Task: estimate the r2SCAN result for a Te-on-Se substitution in Sc4As3Se [Cmmm, no. 65] (site fraction 1/4).
Answer: lattice constant a 7.780 Å, lattice constant b 11.00 Å, lattice constant c 3.884 Å, mean distance from the doped site to its 6 nearest neighbours 2.877 Å and change in volume per atom 1.489 %

Q: What does HSE06+D3 give for a 2D form of PdSe6I2 [P-1, no. 2] (2-layer-thick film)?
A: The calculated smallest direct gap is 1.928 eV.

Task: estimate the HSE06 result for Mg3HgSe4 [P-43m].
Answer: shear modulus (Hill average) 17.03 GPa, Young's modulus (Hill average) 45.84 GPa, elastic constant C11 62.53 GPa, elastic constant C12 43.09 GPa, elastic constant C44 24.79 GPa and Poisson's ratio (Hill average) 0.346

Q: What does HSE06 give for the (110) surface of Mg2PdAu8 [C2/m] (7.8 Å film) (remark: doubtful: it includes the strain energy of another functional's geometry)?
A: The surface energy is 1.18 J/m2.